Relaxed structures from a DFT study of an O vacancy near the interface of amorphous ZrO2 on amorphous SiO2

They can include metastable forms and reference structures, such as a clean host or a free molecule. Learned potentials proposed many of the starting structures, and made any amorphous part.

A periodic cell (O149Si35Zr40, charge +2), relaxed in r2SCAN:
224
Lattice="11 0 0 0 11 0 0 0 24.5741" pbc="T T T"
Si 7.925 2.388 0.106
Zr 8.035 7.332 0.106
Zr 3.244 10.751 0.284
O 1.132 3.174 0.592
O 0.884 8.626 0.58
O 7.008 1.272 0.889
O 9.219 2.828 1.012
Zr 4.294 7.617 0.98
O 1.502 0.3 1.226
Zr 10.521 4.635 1.197
O 6.211 7.949 1.194
Zr 10.745 10.264 1.29
O 9.026 8.676 1.414
O 8.634 5.804 1.454
Zr 7.26 10.114 1.546
O 3.884 0.886 1.918
O 3.422 9.267 1.932
O 9.031 0.139 2
Zr 2.146 2.117 2.206
O 0.553 5.911 2.337
O 4.107 3.379 2.494
O 3.385 6.661 2.48
Zr 5.611 1.972 2.749
O 0.166 1.58 3.029
O 7.335 3.026 2.989
O 0.174 9.15 3.009
O 5.814 10.816 2.97
Zr 9.219 1.921 3.153
O 9.762 4.14 3.249
Zr 7.8 5.013 3.252
Zr 1.615 7.665 3.28
O 7.485 9.105 3.321
O 1.604 3.589 3.498
Zr 9.309 8.286 3.488
Zr 3.7 10.478 3.608
O 5.876 5.475 3.697
Zr 3.879 5.028 3.75
O 2.493 1.018 4.024
O 8.173 0.606 4.408
Zr 0.302 5.052 4.422
O 8.324 6.651 4.363
O 10.899 7.175 4.522
O 2.732 8.794 4.535
O 5.279 1.733 4.671
O 2.14 6.029 4.663
Zr 6.69 10.08 4.941
Zr 1.08 2.046 5.128
O 9.946 2.392 5.275
O 4.691 10.209 5.313
O 3.797 3.877 5.416
O 9.171 9.116 5.383
O 7.577 4.425 5.515
O 6.134 8.156 5.548
O 0.242 0.196 5.72
O 4.418 6.292 5.699
O 1.195 3.939 5.927
Zr 6.475 6.192 5.852
O 10.12 5.364 6.138
Zr 9.173 0.403 6.178
Zr 4.112 8.395 6.274
Zr 9.805 7.372 6.375
Zr 4.419 2.204 6.46
Zr 9.012 3.677 6.706
Zr 2.72 5.199 6.721
O 2.371 1.64 6.753
O 7.272 10.687 6.788
O 8.021 6.805 7.179
O 8.358 1.87 7.294
O 0.46 8.122 7.253
Zr 0.87 10.172 7.29
O 2.798 9.729 7.444
O 3.164 7.049 7.626
O 4.863 0.576 7.659
O 5.892 2.913 7.7
O 9.837 10.387 7.871
O 5.088 8.789 8.021
O 3.393 3.718 8.051
O 1.214 5.561 8.137
O 0.001 3.064 8.175
O 5.818 5.798 8.188
Zr 6.746 1.014 8.38
O 8.773 4.275 8.646
Zr 1.815 2.289 8.699
O 0.981 0.436 8.852
Zr 1.641 7.457 8.951
Zr 7.783 6.102 9.123
Zr 3.974 10.396 9.112
Zr 5.085 4.034 9.394
Zr 10.812 4.676 9.393
O 9.797 6.573 9.381
Zr 4.883 7.407 9.469
O 3.382 1.37 9.674
O 8.414 1.146 9.801
O 3.166 8.544 9.812
O 0.406 8.966 9.799
O 6.041 10.504 9.776
O 6.925 7.686 9.939
Zr 10.118 10.82 9.879
O 3.767 5.822 10.089
O 5.974 2.261 10.192
O 6.835 4.696 10.351
O 1.375 3.587 10.469
O 1.056 6.29 10.646
Zr 7.963 2.964 10.728
O 9.057 9.323 10.856
O 9.813 3.819 11.077
Zr 10.406 7.69 11.11
O 10.855 1.002 11.244
O 3.983 3.69 11.217
Zr 7.042 9.434 11.184
O 3.823 10.612 11.437
O 5.104 8.35 11.459
Zr 4.162 1.707 11.611
Zr 2.59 5.124 11.661
O 8.886 6.689 12.049
Zr 0.205 2.699 12.104
Si 4.147 9.321 12.351
O 7.366 10.948 12.408
O 2.339 1.929 12.575
O 7.908 2.488 12.622
O 0.383 7.733 12.815
O 5.459 1.652 13.083
O 1.005 4.396 13.23
O 7.271 8.294 13.214
O 2.914 8.68 13.174
Si 7.021 1.274 13.25
O 3.458 5.951 13.266
Si 8.357 7.084 13.501
O 5.184 9.809 13.539
Si 1.756 1.365 14.008
O 0.265 1.959 13.991
O 1.703 10.777 13.985
O 7.66 5.871 14.305
Si 6.134 8.769 14.319
Si 0.059 7.538 14.376
O 9.452 7.758 14.499
Si 2.224 9.361 14.483
O 9.638 4.209 14.575
Si 4.339 6.115 14.601
O 5.342 7.406 14.594
Si 0.248 4.556 14.696
O 7.386 1.063 14.825
O 5.086 4.684 14.823
O 0.435 6.121 15.023
O 2.762 1.841 15.159
O 0.981 8.603 15.16
Si 8.364 4.853 15.355
O 6.93 9.541 15.509
O 3.351 9.511 15.644
O 7.239 3.842 15.96
O 3.595 6.381 16.049
Si 7.599 10.977 15.966
O 0.72 3.812 16.059
Si 5.622 3.893 16.136
O 5 2.412 16.323
O 9.15 10.927 16.435
Si 3.49 1.913 16.585
O 8.95 5.708 16.61
O 0.392 1.315 17.028
Si 3.438 9.909 17.186
Si 0.979 2.837 17.31
O 6.769 0.363 17.367
O 3.442 0.495 17.356
Si 4.454 6.184 17.414
O 5.848 7.035 17.447
O 2.582 2.854 17.537
O 5.039 4.671 17.459
Si 10.076 0.553 17.612
O 4.88 9.483 17.814
O 2.383 9.073 18.079
Si 9.112 5.664 18.2
Si 6.267 10.133 18.232
O 7.389 8.986 18.279
O 9.252 1.648 18.491
Si 6.815 7.503 18.634
O 0.295 3.293 18.718
O 8.849 4.181 18.745
O 10.515 6.313 18.669
O 3.553 6.693 18.66
O 10.436 10.396 18.695
O 7.987 6.516 18.963
Si 9.789 2.985 19.233
Si 2.743 7.98 19.222
O 1.451 7.462 19.979
O 6.008 7.708 20.035
O 5.954 10.423 19.953
Si 10.896 7.054 20.052
Si 9.988 10.01 20.198
O 10.053 8.413 20.329
O 3.646 8.804 20.341
O 8.455 10.463 20.557
O 7.284 1.869 20.692
Si 5.19 8.893 20.694
Si 7.148 0.293 20.909
O 9.651 2.864 20.854
O 10.612 6.05 21.297
O 10.919 10.78 21.274
Si 8.265 2.771 21.683
O 7.557 4.203 21.941
O 5.461 8.938 22.261
O 6.538 0.192 22.378
O 5.051 4.311 22.715
Si 0.339 0.154 22.784
O 0.813 1.72 22.832
O 1.087 7.415 22.833
Si 10.694 6.518 22.854
O 2.41 3.936 22.985
O 8.451 2.063 23.142
O 1.676 10.182 23.13
Si 6.619 4.64 23.188
O 9.437 7.41 23.294
Si 6.197 9.936 23.32
Si 3.701 4.746 23.397
O 6.755 6.161 23.609
Si 1.64 8.599 23.748
Si 1.788 2.602 23.764
O 10.759 5.295 23.915
O 10.305 10.79 23.937
O 3.247 8.599 24.034
O 7.513 9.372 24.036
O 3.07 1.715 24.181
O 3.716 5.908 24.409
O 6.915 3.674 24.466
O 5.263 10.343 24.563

A periodic cell (O149Si35Zr40, charge +2), relaxed in r2SCAN:
224
Lattice="11 0 0 0 11 0 0 0 24.5741" pbc="T T T"
O 3.611 5.278 0.019
O 6.764 3.494 0.128
Zr 7.902 7.229 0.21
Si 7.904 2.327 0.285
Zr 3.186 10.38 0.535
O 0.845 3.203 0.553
Zr 4.474 6.977 0.587
O 1.164 8.922 0.792
O 1.637 0.605 0.886
O 6.991 1.161 0.995
O 6.142 8.095 1.004
O 9.137 2.803 1.221
Zr 10.441 4.646 1.237
O 8.978 8.549 1.32
O 8.51 5.743 1.518
Zr 7.311 10.057 1.538
Zr 10.916 10.596 1.483
O 3.967 0.839 1.825
O 9.032 0.07 2.049
Zr 2.293 2.241 2.061
O 3.305 9.289 2.194
O 0.488 6.002 2.272
O 3.559 6.657 2.348
O 4.16 3.374 2.52
Zr 5.639 1.917 2.705
O 0.137 1.369 2.833
O 0.203 9.234 3.018
O 5.872 10.721 2.973
O 7.315 2.963 3.138
Zr 9.213 1.879 3.206
Zr 1.799 7.806 3.199
O 9.806 4.121 3.295
O 7.524 8.954 3.273
O 1.518 3.552 3.379
Zr 7.852 4.964 3.39
Zr 9.408 8.242 3.391
Zr 3.977 5.083 3.741
Zr 3.82 10.566 3.721
O 5.954 5.503 3.773
O 2.47 1.055 3.854
Zr 0.366 5.142 4.348
O 8.171 0.541 4.417
O 8.525 6.613 4.364
O 2.239 6.046 4.515
O 0.032 7.255 4.505
O 5.079 1.552 4.58
O 2.735 8.836 4.649
Zr 6.811 9.902 4.938
Zr 1.135 2.041 5.038
O 10.005 2.319 5.217
O 9.151 9.102 5.316
O 3.843 3.841 5.369
O 4.83 10.093 5.364
O 0.292 0.171 5.636
O 7.68 4.407 5.576
O 6.208 8.021 5.601
O 4.42 6.238 5.704
O 1.247 3.947 5.827
Zr 6.488 6.085 6.001
O 10.206 5.37 6.095
Zr 9.219 0.354 6.152
Zr 9.841 7.369 6.296
Zr 4.159 8.331 6.288
Zr 4.428 2.167 6.431
O 2.391 1.607 6.675
Zr 9.189 3.633 6.716
Zr 2.758 5.142 6.702
O 7.333 10.616 6.794
O 8.392 1.854 7.222
O 8.101 6.773 7.195
O 0.505 8.086 7.215
Zr 0.943 10.128 7.181
O 2.851 9.674 7.452
O 4.868 0.538 7.638
O 3.217 6.981 7.646
O 5.917 2.863 7.653
O 9.916 10.307 7.8
O 3.419 3.654 8.011
O 5.123 8.722 8.034
O 0.058 3.054 8.104
O 1.257 5.518 8.116
O 5.873 5.735 8.12
Zr 6.774 0.95 8.32
O 8.84 4.215 8.644
Zr 1.849 2.221 8.689
O 1.019 0.386 8.761
Zr 1.66 7.421 8.915
Zr 7.854 6.062 9.113
Zr 4.016 10.341 9.114
Zr 5.128 3.955 9.377
Zr 10.886 4.639 9.405
O 9.855 6.509 9.392
Zr 4.883 7.341 9.479
O 8.476 1.082 9.697
O 3.412 1.321 9.677
O 6.063 10.448 9.723
O 3.185 8.486 9.809
O 0.448 8.923 9.783
Zr 10.168 10.737 9.813
O 6.927 7.595 9.929
O 3.826 5.724 10.07
O 6.029 2.201 10.15
O 6.875 4.64 10.289
O 1.432 3.51 10.441
Zr 8.053 2.919 10.59
O 1.114 6.233 10.637
O 9.085 9.242 10.787
O 9.895 3.748 11.044
Zr 10.462 7.651 11.104
Zr 7.066 9.351 11.123
O 10.927 0.939 11.156
O 4.044 3.624 11.213
O 5.104 8.308 11.461
O 3.858 10.567 11.459
Zr 4.228 1.651 11.622
Zr 2.634 5.046 11.658
O 8.995 6.582 12.05
Zr 0.247 2.598 12.106
O 7.396 10.925 12.21
Si 4.193 9.293 12.395
O 8.008 2.459 12.48
O 2.408 1.895 12.59
O 0.456 7.809 12.778
Si 7.143 1.236 13.102
O 5.57 1.617 13.061
O 7.31 8.185 13.103
O 1.042 4.319 13.223
O 3.479 5.915 13.243
O 2.99 8.696 13.297
Si 8.427 7.022 13.475
O 5.283 9.767 13.542
O 0.312 1.832 13.968
Si 1.866 1.436 14.08
O 7.711 5.858 14.333
Si 0.117 7.588 14.333
Si 6.224 8.673 14.26
O 2.08 10.878 14.285
O 9.503 7.763 14.446
O 9.662 4.181 14.476
O 7.728 0.926 14.568
Si 4.348 6.083 14.592
O 5.392 7.34 14.554
Si 0.259 4.57 14.668
Si 2.362 9.358 14.65
O 5.077 4.652 14.84
O 0.488 6.144 14.923
O 0.995 8.667 15.149
O 2.741 2.226 15.171
Si 8.405 4.777 15.33
O 7.141 9.389 15.377
Si 7.694 10.888 15.767
O 7.245 3.797 15.931
O 3.412 9.313 15.893
O 3.591 6.391 16.025
O 0.635 3.883 16.089
Si 5.639 3.966 16.2
O 9.13 10.893 16.515
O 4.888 2.578 16.567
O 9.089 5.533 16.591
Si 3.355 2.084 16.656
O 6.579 0.44 16.807
O 0.236 1.441 17.09
O 3.167 0.574 17.187
Si 3.392 10.005 17.35
Si 0.816 2.95 17.39
Si 4.452 6.36 17.407
O 5.246 4.941 17.461
O 5.663 7.45 17.468
Si 9.936 0.667 17.68
O 2.415 2.941 17.667
O 4.807 9.876 18.108
Si 6.234 10.593 18.101
Si 9.068 5.768 18.172
O 2.401 9.191 18.348
O 7.288 9.37 18.305
O 9.008 1.794 18.438
O 7.975 6.853 18.573
Si 6.77 7.857 18.558
O 10.482 6.363 18.689
O 3.489 6.733 18.66
O 0.039 3.409 18.758
O 10.348 10.61 18.837
O 8.645 4.403 18.934
Si 9.52 3.098 19.27
O 6.29 0.555 19.384
Si 2.75 7.987 19.38
Si 10.851 7.103 20.075
O 1.42 7.476 20.099
O 6.185 7.839 20.094
O 9.991 8.463 20.296
Si 9.928 10.069 20.293
O 3.717 8.593 20.592
O 8.428 10.558 20.717
Si 7.015 0.287 20.767
O 9.321 2.802 20.873
Si 5.223 8.579 21.096
O 10.499 6.092 21.301
O 10.925 10.684 21.402
O 6.989 1.672 21.551
O 5.965 10.167 21.552
Si 8.152 2.734 21.985
O 7.478 4.192 22.286
O 5.419 8.208 22.673
O 2.112 3.982 22.781
O 4.937 3.96 22.812
Si 0.443 0.001 22.884
O 0.998 1.538 22.881
Si 10.365 6.489 22.863
O 8.983 7.275 23.142
O 0.68 7.447 23.122
O 1.769 9.982 23.14
Si 5.967 9.672 23.246
O 8.62 2.111 23.41
Si 6.361 4.452 23.445
Si 3.542 4.041 23.603
Si 1.563 2.756 23.731
O 10.408 5.271 23.923
Si 1.587 8.487 23.876
O 7.374 9.641 23.969
O 4.871 10.521 24.008
O 6.264 5.942 24.085
O 10.428 10.721 24.077
O 3.171 8.162 24.157
O 3.133 2.594 24.397

A periodic cell (O149Si35Zr40, charge +2), relaxed in HSE06:
224
Lattice="11 0 0 0 11 0 0 0 24.5741" pbc="T T T"
O 3.615 5.287 0.021
O 6.751 3.482 0.132
Zr 7.886 7.195 0.243
Si 7.888 2.317 0.292
O 0.845 3.193 0.575
Zr 4.468 6.974 0.596
Zr 3.178 10.375 0.562
O 1.196 8.981 0.788
O 1.655 0.62 0.905
O 6.987 1.156 1.024
O 6.135 8.071 1.014
O 9.126 2.785 1.224
Zr 10.427 4.625 1.237
O 8.941 8.518 1.342
O 8.5 5.708 1.528
Zr 10.935 10.613 1.496
Zr 7.319 10.048 1.557
O 3.973 0.838 1.853
O 9.039 0.049 2.045
Zr 2.312 2.237 2.082
O 3.305 9.303 2.22
O 0.489 5.943 2.272
O 3.579 6.657 2.364
O 4.165 3.374 2.556
Zr 5.641 1.91 2.731
O 0.119 1.341 2.843
O 0.209 9.212 2.997
O 5.883 10.727 2.993
Zr 9.211 1.861 3.205
O 7.315 2.953 3.158
Zr 1.816 7.804 3.237
O 9.805 4.096 3.297
O 7.533 8.965 3.293
O 1.501 3.506 3.396
Zr 7.872 4.947 3.419
Zr 9.415 8.254 3.398
Zr 3.83 10.574 3.732
Zr 4.012 5.095 3.761
O 5.98 5.5 3.811
O 2.459 1.042 3.863
Zr 0.385 5.121 4.323
O 8.559 6.615 4.339
O 8.192 0.527 4.422
O 2.253 6.028 4.506
O 0.055 7.244 4.484
O 5.052 1.541 4.59
O 2.747 8.824 4.659
Zr 1.134 2.033 5.044
Zr 6.822 9.892 4.952
O 10.012 2.308 5.22
O 9.171 9.083 5.321
O 3.87 3.861 5.385
O 4.842 10.066 5.353
O 7.701 4.425 5.584
O 6.22 8.017 5.63
O 0.299 0.176 5.677
O 4.424 6.252 5.708
O 1.266 3.943 5.815
Zr 6.489 6.09 6.011
O 10.223 5.353 6.054
Zr 9.222 0.367 6.161
Zr 9.855 7.341 6.263
Zr 4.162 8.331 6.295
Zr 4.424 2.18 6.438
O 2.401 1.634 6.678
Zr 9.207 3.638 6.71
Zr 2.756 5.141 6.698
O 7.344 10.635 6.784
O 8.392 1.871 7.213
O 8.13 6.751 7.184
O 0.484 8.082 7.213
Zr 0.918 10.116 7.212
O 2.834 9.673 7.457
O 4.877 0.544 7.631
O 5.909 2.865 7.647
O 3.211 6.978 7.636
O 9.906 10.331 7.809
O 3.424 3.666 8.014
O 5.111 8.723 8.034
O 0.077 3.071 8.106
O 1.255 5.53 8.11
O 5.885 5.744 8.114
Zr 6.774 0.961 8.312
O 8.867 4.233 8.621
Zr 1.854 2.223 8.675
O 1 0.406 8.756
Zr 1.666 7.427 8.902
Zr 7.863 6.057 9.097
Zr 4.031 10.335 9.094
Zr 5.144 3.956 9.364
Zr 10.898 4.645 9.404
O 9.85 6.492 9.424
Zr 4.891 7.345 9.476
O 8.473 1.089 9.685
O 3.403 1.306 9.659
O 6.078 10.448 9.699
O 3.197 8.479 9.794
O 0.447 8.922 9.759
Zr 10.165 10.751 9.812
O 6.929 7.585 9.915
O 6.033 2.207 10.123
O 3.861 5.728 10.078
O 6.896 4.626 10.256
O 1.439 3.522 10.434
Zr 8.059 2.91 10.585
O 1.134 6.244 10.62
O 9.093 9.247 10.769
O 9.901 3.724 11.022
O 10.913 0.948 11.15
Zr 10.464 7.66 11.089
Zr 7.076 9.349 11.094
O 4.04 3.616 11.178
O 5.119 8.328 11.439
O 3.871 10.571 11.432
Zr 4.216 1.65 11.593
Zr 2.654 5.052 11.633
Zr 0.269 2.603 12.084
O 9.006 6.607 12.053
O 7.387 10.904 12.197
Si 4.2 9.302 12.375
O 7.985 2.44 12.455
O 2.414 1.899 12.578
O 0.446 7.812 12.76
O 5.557 1.6 13.017
Si 7.126 1.218 13.08
O 7.309 8.194 13.09
O 1.024 4.317 13.211
O 3.487 5.898 13.229
O 2.992 8.707 13.27
Si 8.432 7.04 13.473
O 5.276 9.768 13.533
O 0.314 1.842 13.937
Si 1.86 1.435 14.062
Si 6.222 8.678 14.244
O 2.052 10.875 14.243
O 7.723 5.879 14.337
Si 0.113 7.59 14.314
O 9.505 7.785 14.438
O 9.649 4.187 14.499
O 5.391 7.344 14.532
O 7.697 0.922 14.554
Si 4.351 6.085 14.58
Si 2.353 9.365 14.621
Si 0.248 4.569 14.658
O 5.079 4.659 14.837
O 0.473 6.144 14.901
O 0.999 8.661 15.125
O 2.732 2.2 15.168
Si 8.401 4.801 15.345
O 7.133 9.397 15.364
Si 7.684 10.893 15.76
O 7.236 3.826 15.942
O 3.387 9.338 15.872
O 3.602 6.4 16.013
O 0.636 3.887 16.079
Si 5.628 3.97 16.198
O 4.876 2.579 16.548
O 9.118 10.912 16.51
O 9.077 5.557 16.609
Si 3.347 2.08 16.651
O 6.579 0.436 16.811
O 0.22 1.451 17.086
O 3.166 0.579 17.202
Si 3.38 10.007 17.336
Si 0.807 2.956 17.382
Si 4.444 6.353 17.404
O 5.213 4.926 17.461
O 5.67 7.419 17.482
Si 9.925 0.679 17.68
O 2.405 2.941 17.654
O 4.803 9.853 18.066
Si 6.224 10.574 18.09
Si 9.067 5.778 18.191
O 2.399 9.191 18.34
O 7.278 9.355 18.293
O 9.005 1.804 18.445
O 3.477 6.737 18.649
O 7.975 6.853 18.611
Si 6.765 7.848 18.571
O 10.477 6.372 18.716
O 0.035 3.411 18.753
O 10.339 10.625 18.839
O 8.65 4.407 18.94
Si 9.521 3.103 19.276
O 6.261 0.519 19.385
Si 2.751 7.991 19.374
Si 10.856 7.118 20.093
O 1.427 7.481 20.1
O 6.181 7.851 20.104
O 10.012 8.485 20.307
Si 9.925 10.087 20.298
O 3.72 8.6 20.58
O 8.416 10.554 20.708
Si 7.004 0.279 20.762
O 9.313 2.812 20.879
Si 5.218 8.588 21.104
O 10.506 6.123 21.329
O 10.904 10.714 21.416
O 6.985 1.672 21.525
O 5.961 10.168 21.568
Si 8.138 2.73 21.984
O 7.462 4.183 22.293
O 5.405 8.216 22.678
O 2.11 3.977 22.803
O 4.927 3.957 22.82
Si 0.451 0.009 22.89
O 1.016 1.54 22.896
Si 10.364 6.496 22.894
O 1.772 9.984 23.124
O 8.975 7.259 23.191
O 0.67 7.457 23.168
Si 5.944 9.677 23.26
O 8.586 2.098 23.411
Si 6.35 4.442 23.453
Si 3.537 4.046 23.616
Si 1.569 2.753 23.757
O 10.414 5.268 23.939
Si 1.593 8.505 23.88
O 7.338 9.658 24
O 4.833 10.515 24.01
O 6.255 5.93 24.096
O 10.453 10.736 24.097
O 3.17 8.165 24.18
O 3.135 2.61 24.425

A periodic cell (O149Si35Zr40, charge +1, net moment 1 μB), relaxed in HSE06:
224
Lattice="11 0 0 0 11 0 0 0 24.5741" pbc="T T T"
O 6.807 3.616 0.129
O 3.75 5.248 0.121
Si 7.881 2.381 0.224
Zr 7.901 7.322 0.213
O 0.908 3.206 0.567
Zr 3.218 10.349 0.559
Zr 4.51 7.003 0.674
O 1.202 8.932 0.75
O 1.665 0.592 0.912
O 6.983 1.217 0.965
O 9.15 2.81 1.15
Zr 10.45 4.65 1.198
O 6.155 7.997 1.214
O 8.996 8.572 1.377
Zr 10.923 10.588 1.45
O 8.555 5.765 1.504
Zr 7.282 10.067 1.549
O 3.958 0.843 1.88
O 9.028 0.091 1.992
Zr 2.294 2.211 2.08
O 3.291 9.288 2.226
O 0.533 5.931 2.268
O 3.544 6.661 2.409
O 4.159 3.37 2.574
Zr 5.64 1.928 2.725
O 0.124 1.343 2.807
O 0.224 9.218 2.985
O 5.869 10.755 2.998
Zr 9.217 1.875 3.149
O 7.324 2.981 3.112
Zr 1.807 7.793 3.232
O 9.803 4.112 3.263
Zr 7.879 4.979 3.34
O 7.558 9.034 3.305
O 1.497 3.49 3.414
Zr 9.416 8.273 3.398
Zr 3.81 10.574 3.726
Zr 4.01 5.09 3.763
O 5.978 5.501 3.778
O 2.453 1.036 3.884
Zr 0.39 5.104 4.314
O 8.501 6.635 4.346
O 8.197 0.555 4.4
O 2.248 6.017 4.546
O 0.034 7.228 4.46
O 5.087 1.571 4.603
O 2.742 8.815 4.665
Zr 6.799 9.943 4.938
Zr 1.134 2.039 5.054
O 10.016 2.318 5.195
O 9.203 9.102 5.325
O 3.866 3.863 5.394
O 4.818 10.095 5.358
O 7.688 4.426 5.556
O 6.212 8.055 5.595
O 0.306 0.18 5.683
O 4.453 6.251 5.704
O 1.262 3.943 5.831
Zr 6.519 6.122 5.947
O 10.215 5.352 6.034
Zr 9.23 0.373 6.134
Zr 9.854 7.344 6.251
Zr 4.163 8.334 6.281
Zr 4.434 2.184 6.438
O 2.412 1.636 6.679
Zr 9.177 3.644 6.673
Zr 2.752 5.148 6.688
O 7.342 10.652 6.769
O 8.408 1.864 7.213
O 8.127 6.772 7.171
O 0.477 8.076 7.211
Zr 0.91 10.11 7.217
O 2.83 9.682 7.468
O 4.894 0.547 7.643
O 3.18 6.994 7.595
O 5.924 2.866 7.651
O 9.892 10.338 7.802
O 3.431 3.665 8.012
O 5.115 8.715 8.03
O 0.071 3.062 8.097
O 1.253 5.526 8.123
O 5.894 5.755 8.119
Zr 6.791 0.966 8.312
O 8.868 4.258 8.575
O 0.98 0.415 8.748
Zr 1.848 2.227 8.657
Zr 1.672 7.428 8.903
Zr 7.853 6.05 9.079
Zr 4.042 10.33 9.092
Zr 5.148 3.968 9.347
Zr 10.871 4.634 9.382
O 9.832 6.485 9.446
Zr 4.916 7.349 9.484
O 3.382 1.278 9.646
O 8.459 1.099 9.712
O 0.442 8.927 9.739
O 6.1 10.44 9.715
O 3.211 8.469 9.794
Zr 10.156 10.758 9.799
O 6.948 7.581 9.943
O 3.862 5.732 10.038
O 6.014 2.202 10.129
O 6.907 4.614 10.263
O 1.418 3.52 10.409
O 1.13 6.264 10.628
Zr 8.016 2.884 10.666
O 9.088 9.264 10.769
O 9.869 3.703 11.012
O 10.905 0.938 11.148
O 4.025 3.612 11.139
Zr 10.458 7.675 11.09
Zr 7.082 9.36 11.13
O 3.887 10.559 11.429
O 5.14 8.325 11.456
Zr 4.202 1.647 11.567
Zr 2.64 5.051 11.595
Zr 0.265 2.599 12.062
O 9.018 6.663 12.112
O 7.388 10.894 12.283
Si 4.213 9.298 12.385
O 2.394 1.877 12.535
O 7.933 2.416 12.537
O 0.416 7.926 12.76
O 5.504 1.583 13.019
O 1.05 4.324 13.145
O 3.527 5.915 13.134
Si 7.064 1.194 13.171
O 7.317 8.24 13.173
O 3.001 8.692 13.263
Si 8.447 7.093 13.535
O 5.266 9.773 13.558
O 0.314 1.845 13.914
Si 1.855 1.417 14.028
O 2.028 10.854 14.207
Si 0.116 7.637 14.312
Si 6.205 8.704 14.315
O 9.661 4.162 14.395
O 7.761 5.906 14.382
Si 4.353 6.078 14.51
O 9.516 7.846 14.498
Si 0.253 4.578 14.583
O 5.389 7.344 14.551
Si 2.378 9.361 14.619
O 7.503 0.935 14.698
O 5.09 4.65 14.749
O 0.455 6.155 14.802
O 2.75 2.184 15.108
O 1.042 8.645 15.153
Si 8.435 4.753 15.305
O 7.054 9.433 15.48
O 3.436 9.363 15.843
O 7.227 3.822 15.894
O 3.495 6.34 15.877
Si 7.609 10.924 15.93
O 0.687 3.903 15.983
Si 5.612 3.964 16.126
O 4.889 2.552 16.471
O 9.1 0.006 16.567
Si 3.352 2.063 16.6
O 9.218 5.369 16.573
O 6.632 0.406 17.119
O 0.22 1.526 17.087
O 3.091 0.575 17.151
Si 0.839 3.026 17.325
Si 4.245 6.294 17.321
Si 3.353 10.005 17.328
O 5.134 4.929 17.357
O 5.337 7.474 17.526
O 2.44 2.978 17.582
Si 9.952 0.747 17.734
Si 8.966 5.767 18.105
O 4.711 9.923 18.142
O 7.701 6.711 18.154
O 2.346 9.12 18.239
Si 6.165 10.507 18.357
O 3.147 6.541 18.485
O 7.113 9.203 18.514
O 9.125 1.878 18.588
Si 6.543 7.689 18.579
O 0.098 3.581 18.669
O 10.245 6.548 18.686
O 10.389 10.644 18.834
O 8.646 4.448 18.977
Si 9.643 3.235 19.325
Si 2.614 7.878 19.256
O 6.127 0.356 19.701
O 1.252 7.545 20.007
Si 10.691 7.217 20.074
O 6.095 7.351 20.098
Si 9.937 10.188 20.318
O 3.664 8.299 20.433
O 9.869 8.58 20.373
O 8.514 10.825 20.731
Si 7.12 0.605 20.921
O 7.256 2.202 21.017
O 9.633 3.127 20.968
Si 4.941 7.641 21.193
O 10.435 6.171 21.291
O 0.031 10.728 21.385
Si 8.307 3.024 21.906
O 6.421 0.122 22.281
O 7.616 4.441 22.345
O 5.536 8.635 22.336
O 2.216 4.025 22.836
O 5.023 4.011 22.818
Si 0.54 0.03 22.868
O 1.11 1.562 22.895
Si 10.427 6.508 22.868
O 0.773 7.434 23.087
O 1.854 9.994 23.138
O 9.087 7.304 23.241
Si 6.093 9.873 23.212
O 8.508 2.186 23.301
Si 6.424 4.578 23.44
Si 3.648 4.059 23.652
Si 1.656 2.783 23.753
Si 1.656 8.486 23.849
O 10.505 5.261 23.894
O 6.272 6.078 24.049
O 10.504 10.755 24.045
O 7.384 9.425 24.097
O 3.236 8.149 24.161
O 5.019 10.347 24.322
O 3.214 2.603 24.423
